Computed values

Task: estimate the r²SCAN+rVV10 result for a wurtzite Al0.67Sc0.33N(0001) film sandwiched between Ti-terminated TiN(111) electrodes under short-circuit conditions (8 cation planes thick, ordered alloy with zigzag chains of the rarer cation, rock-salt TiN strained to fit the film, abrupt single-domain model, with Ru in place of the metal of the electrode's first plane at its top interface, polarized away from the top interface, at the interface that the polarization points toward) (remark: not checked against measurements; the electrode is strained by up to 5.6%; an electrode reconstructed).
Answer: distance along the interface normal from the film's last cations to the 1st electrode layer 2.57 Å, intralayer buckling of the electrode's 1st layer 0.27 Å, Bader charge summed over the near half of the electrode, per interface area 0.25 e/nm², Bader atomic charge averaged over the film's outermost N atoms -2.23 e and Δz_max of the film's N beyond its outermost cations -0.47 Å